- monoclinic HfO2 (P21/c), B migration by the interstitial mechanism, path: the lowest for long-range travel along one line, charge +3: PBEsol (remark: a rival form or path lies close; not checked against measurements) ΔP_min, lowest principal value of the transition-state elastic dipole tensor less the orientational average of the ground-state one (P > 0 for expansion) -11.7 eV, intermediate principal value of the saddle-point elastic dipole tensor relative to the orientation-averaged ground state (positive = expansive) -5.0 eV, largest principal value of the saddle-point elastic dipole tensor relative to the orientationally averaged ground-state dipole tensor (positive for lattice expansion) 4.7 eV
- C54 TiSi2 (Fddd), Ag migration by the vacancy mechanism, path: the lowest for long-range travel along one line, on Ti's site, paired with a vacancy of Ti: RPBE (remark: a rival form or path lies close; not checked against measurements) ΔP_min, lowest principal value of the transition-state elastic dipole tensor less the orientational average of the ground-state one (P > 0 for expansion) -0.2 eV, intermediate principal value of the saddle-point elastic dipole tensor relative to the orientation-averaged ground state (positive = expansive) 6.1 eV, largest principal value of the saddle-point elastic dipole tensor relative to the orientationally averaged ground-state dipole tensor (positive for lattice expansion) 17.0 eV
- face-centered cubic Rh, diffusion of Rh-site In via Rh vacancies, path: the lowest for long-range travel: r2SCAN (remark: the same calculation in PBEsol missed its lab check) ΔP_min, lowest principal value of the transition-state elastic dipole tensor less the orientational average of the ground-state one (P > 0 for expansion) -1.6 eV, intermediate principal value of the saddle-point elastic dipole tensor relative to the orientation-averaged ground state (positive = expansive) 3.1 eV, largest principal value of the saddle-point elastic dipole tensor relative to the orientationally averaged ground-state dipole tensor (positive for lattice expansion) 14.1 eV
- fcc Au, diffusion of Au-site Ru via Au vacancies, path: the lowest for long-range travel: RPBE (remark: a rival form or path lies close; the same calculation in PBEsol missed its lab check) ΔP_min, lowest principal value of the transition-state elastic dipole tensor less the orientational average of the ground-state one (P > 0 for expansion) 2.1 eV, intermediate principal value of the saddle-point elastic dipole tensor relative to the orientation-averaged ground state (positive = expansive) 2.5 eV, largest principal value of the saddle-point elastic dipole tensor relative to the orientationally averaged ground-state dipole tensor (positive for lattice expansion) 8.0 eV